Computed values

Crystal; Symmetry; Theory; Energy given off on taking up solid Si [eV per Si atom]; Mass that the first step takes up as Si [%]
Ba3Hf2O7; I4/mmm; r2SCAN meta-GGA; 0.71; 1.9